DFT results

Ru(0001)-(2×2)-O surface (0.25 ML, hcp sites), reaction H2S → SH* + H* (dissociative adsorption), 1.01 nm² surface cell by transition-state theory on rev-vdW-DF2//r2SCAN+rVV10 (remark: r2SCAN+rVV10 missed its lab check on barriers) -> lg(k/s⁻¹), adsorbed state → TS, at 100 °C 8.3, lg(k/s⁻¹), adsorbed state → TS, at 200 °C 9.3, lg(k/s⁻¹), adsorbed state → TS, at 300 °C 9.9, lg(k/s⁻¹), adsorbed state → TS, at 400 °C 10.4